Calculated properties

HfZrO4 (HZO) in Pc, monoclinic, Ta atom occupying a Hf lattice site (Ta(Hf)), polar orthorhombic phase, Hf and Zr in alternate (001) planes, charge 0, spin 1/2, about C1 symmetry, nucleus: O with 1 Hf at 2.12 Å, 2 Zr at 2.15 to 2.24 Å and 1 Ta at 2.23 Å, 2.23 Å from the atom with the most spin / HSE06 / ¹⁷O principal hyperfine coupling constant (smallest in magnitude) 2.94 MHz / oxygen-17 hyperfine interaction tensor eigenvalue with the middle absolute value 4.06 MHz / oxygen-17 hyperfine interaction tensor eigenvalue farthest from zero -6.28 MHz / A_iso^core(¹⁷O) 1.47 MHz
alpha-quartz GeO2 in P3121, Y on Ge's site next to Y on Ge's site, charge -1, spin 1/2, about C1 symmetry, nucleus: O with 2 Ge at 1.77 to 1.93 Å and 1 Y at 2.37 Å, part of the defect, 2.42 Å from the atom with the most spin / HSE06 (remark: this charge is never the stable one) / ¹⁷O principal hyperfine coupling constant (smallest in magnitude) 1.51 MHz / oxygen-17 hyperfine interaction tensor eigenvalue with the middle absolute value 1.85 MHz / oxygen-17 hyperfine interaction tensor eigenvalue farthest from zero -28.2 MHz / A_iso^core(¹⁷O) 7.74 MHz
α-quartz silicon dioxide, Li-C pair (Li(i)–C(O)), charge 0, spin 1/2, about C1 symmetry, nucleus: O with 2 Si at 1.60 Å, 2.79 Å from the atom with the most spin / HSE06 / ¹⁷O principal hyperfine coupling constant (smallest in magnitude) -0.21 MHz / oxygen-17 hyperfine interaction tensor eigenvalue with the middle absolute value -0.34 MHz / oxygen-17 hyperfine interaction tensor eigenvalue farthest from zero -9.68 MHz / A_iso^core(¹⁷O) 2.30 MHz
rutile stannic oxide in P42/mnm, tetragonal, Tc atom occupying a Sn lattice site (Tc(Sn)), charge 0, spin 3/2, about D2h symmetry, nucleus: O with 1 Tc at 2.03 Å and 2 Sn at 2.07 Å, 2.03 Å from the atom with the most spin, mean of 2 alike / HSE06 / ¹⁷O principal hyperfine coupling constant (smallest in magnitude) 2.13 MHz / oxygen-17 hyperfine interaction tensor eigenvalue with the middle absolute value -3.62 MHz / oxygen-17 hyperfine interaction tensor eigenvalue farthest from zero 4.97 MHz / A_iso^core(¹⁷O) 1.84 MHz
β-Ga2O3 in C2/m, Li on Ga's site, charge -1, spin 1/2, on the Ga site with 4 O at a mean 1.84 Å, about Cs symmetry, nucleus: O with 2 Ga at 1.78 to 1.84 Å and 1 Li at 1.83 Å, 2.94 Å from the atom with the most spin, mean of 2 alike / HSE06 / ¹⁷O principal hyperfine coupling constant (smallest in magnitude) 0.29 MHz / oxygen-17 hyperfine interaction tensor eigenvalue with the middle absolute value 0.36 MHz / oxygen-17 hyperfine interaction tensor eigenvalue farthest from zero -9.82 MHz / A_iso^core(¹⁷O) 2.62 MHz
MgO (magnesia), Na-N pair (Na(Mg)–N(O)), charge +3, spin 1/2, about C1 symmetry, nucleus: O with 6 Mg at 1.89 to 2.22 Å, 2.98 Å from the atom with the most spin / HSE06 / ¹⁷O principal hyperfine coupling constant (smallest in magnitude) 0.55 MHz / oxygen-17 hyperfine interaction tensor eigenvalue with the middle absolute value 0.63 MHz / oxygen-17 hyperfine interaction tensor eigenvalue farthest from zero -3.46 MHz / A_iso^core(¹⁷O) 0.88 MHz
α-Al2O3 in R-3c, Ca on Al's site next to Ge on Al's site, charge +2, spin 1, about C1 symmetry, nucleus: O with 4 Al at 1.87 to 2.19 Å and 1 O at 2.14 Å, with the most spin / HSE06 / ¹⁷O principal hyperfine coupling constant (smallest in magnitude) 14.8 MHz / oxygen-17 hyperfine interaction tensor eigenvalue with the middle absolute value 14.9 MHz / oxygen-17 hyperfine interaction tensor eigenvalue farthest from zero -115 MHz / A_iso^core(¹⁷O) 36.3 MHz
rutile TiO2 in P42/mnm, Ga on Ti's site next to interstitial H, charge -1, spin 1/2, about C1 symmetry, nucleus: O with 3 Ti at 1.87 to 2.04 Å, 2.04 Å from the atom with the most spin / HSE06 / ¹⁷O principal hyperfine coupling constant (smallest in magnitude) 0.48 MHz / oxygen-17 hyperfine interaction tensor eigenvalue with the middle absolute value 7.60 MHz / oxygen-17 hyperfine interaction tensor eigenvalue farthest from zero 9.07 MHz / A_iso^core(¹⁷O) -1.01 MHz
monoclinic zirconium oxide, Co atom occupying a Zr lattice site (Co(Zr)), charge 0, spin 5/2, about C1 symmetry, nucleus: O with 1 Co at 2.07 Å and 3 Zr at 2.16 to 2.28 Å, 2.07 Å from the atom with the most spin / HSE06 / ¹⁷O principal hyperfine coupling constant (smallest in magnitude) -5.49 MHz / oxygen-17 hyperfine interaction tensor eigenvalue with the middle absolute value -6.51 MHz / oxygen-17 hyperfine interaction tensor eigenvalue farthest from zero -15.6 MHz / A_iso^core(¹⁷O) 3.25 MHz
HfO2 (hafnium dioxide) in Pca21, orthorhombic, vacancy-Zr pair (v(O)–Zr(Hf)), charge +1, spin 1/2, on the O site with 3 Hf at a mean 2.10 Å, about C1 symmetry, nucleus: O with 3 Hf at 2.05 to 2.14 Å, 3.2 Å from the atom with the most spin / HSE06 (remark: the electron may be partly the host's own) / ¹⁷O principal hyperfine coupling constant (smallest in magnitude) -8.43 MHz / oxygen-17 hyperfine interaction tensor eigenvalue with the middle absolute value -8.58 MHz / oxygen-17 hyperfine interaction tensor eigenvalue farthest from zero -20.0 MHz / A_iso^core(¹⁷O) 2.84 MHz
wurtzite ZnO in P63mc, Ag on Zn's site next to In on Zn's site, charge +1, spin 1/2, about C1 symmetry, nucleus: O with 3 Zn at 1.97 to 1.98 Å and 1 Ag at 2.19 Å, 2.19 Å from the atom with the most spin / HSE06 / ¹⁷O principal hyperfine coupling constant (smallest in magnitude) -15.0 MHz / oxygen-17 hyperfine interaction tensor eigenvalue with the middle absolute value -15.1 MHz / oxygen-17 hyperfine interaction tensor eigenvalue farthest from zero -106 MHz / A_iso^core(¹⁷O) 26.1 MHz
HfSiO4 (hafnium orthosilicate) in I41/amd, tetragonal, Si-Al pair (Si(Hf)–Al(Si)), charge -2, spin 1/2, about C1 symmetry, nucleus: O with 2 Si at 1.65 to 1.76 Å and 1 Hf at 2.35 Å, 1.76 Å from the atom with the most spin / HSE06 / ¹⁷O principal hyperfine coupling constant (smallest in magnitude) -79.1 MHz / oxygen-17 hyperfine interaction tensor eigenvalue with the middle absolute value -79.3 MHz / oxygen-17 hyperfine interaction tensor eigenvalue farthest from zero -102 MHz / A_iso^core(¹⁷O) 4.62 MHz